| compound | symmetry | functional | result |
|---|---|---|---|
| tetragonal MgB2O4 (magnesium metaborate) | I-4 | r²SCAN | net spin moment 0.00 μ_B/atom |
| TlSnF5 | P4/m | HSE | calculated Eg 4.93 eV |